Calculated properties

We ran HSE06 on r2SCAN geometries on an H atom (of a hydroxyl; nearest O at 1.017 and 1.54 Å; its O has Ga at 1.84 Å (which has 4 O), Ga at 1.99 Å (3 O)) at interstitial H (charge -1; as a hydroxyl; nearest metals Ga at 2.4 Å, Ga at 2.4 Å, Zn at 2.5 Å, In at 3.1 Å and In at 3.2 Å) in a-InGaZnO4 cooled at a rate of 3 × 10¹² K/s (remark: such values missed their lab check, which had only other elements; a learned potential made the glass; metals trap two of the electrons, and in HSE06 such forms are almost never as stable as charge +1; includes a lasting rearrangement of the glass) and found that its C_Q (e²qQ/h) of ²H is 0.160 MHz and its quadrupolar asymmetry parameter ηQ is 0.10.
We ran LAK on r2SCAN geometries on an H atom (neighbours Zn at 1.70 Å (which has 3 O), Zn at 1.92 Å (3 O), Ga at 2.00 Å (4 O); nearest O at 2.57 and 2.68 Å) at an O vacancy holding two H (charge +2; as one H on metal and a hydroxyl; the missing O was bonded to 1 In, 1 Ga and 2 Zn; nearest metals Zn at 1.7 Å, Ga at 2.0 Å, Zn at 2.1 Å, In at 3.0 Å and Ga at 3.4 Å) in amorphous In-Ga-Zn oxide (In:Ga:Zn = 3:1:2) (remark: such values missed their lab check, which had only other elements; a learned potential made the glass; includes a lasting rearrangement of the glass) and found that its C_Q (e²qQ/h) of ²H is 0.044 MHz and its quadrupolar asymmetry parameter ηQ is 0.88.
When an H atom (neighbours Zn at 1.72 Å (which has 3 O), In at 1.83 Å (4 O); nearest O at 2.61 and 2.64 Å; H at 2.01 Å) at an O vacancy holding two H (charge 0; as two H on metals; the missing O was bonded to 1 In, 1 Ga and 1 Zn; nearest metals Ga at 2.2 Å, Zn at 2.2 Å, In at 2.3 Å, Zn at 3.3 Å and Zn at 3.5 Å) in a-In–Ga–Zn–O with cation ratio In:Ga:Zn = 1:3:6 is calculated with r²SCAN (remark: such values missed their lab check, which had only other elements; a learned potential made the glass), the C_Q (e²qQ/h) of ²H is 0.044 MHz and the quadrupolar asymmetry parameter ηQ is 0.88.
We ran LAK on r2SCAN geometries on an H atom (neighbours Ga at 1.62 Å (which has 3 O), Zn at 1.88 Å (3 O); nearest O at 2.71 and 2.88 Å) at an O vacancy holding one H (charge -1; as H on metal; the missing O was bonded to 1 In, 1 Ga and 1 Zn; nearest metals Ga at 1.8 Å, Zn at 2.1 Å, In at 2.7 Å, In at 3.0 Å and Zn at 3.0 Å) in a-In–Ga–Zn–O with cation ratio In:Ga:Zn = 5:1:6 (remark: such values missed their lab check, which had only other elements; a learned potential made the glass; it may ionize in a larger cell; metals trap two of the electrons, and in HSE06 such forms are almost never as stable as charge +1; includes a lasting rearrangement of the glass) and found that its C_Q (e²qQ/h) of ²H is 0.069 MHz and its quadrupolar asymmetry parameter ηQ is 0.28.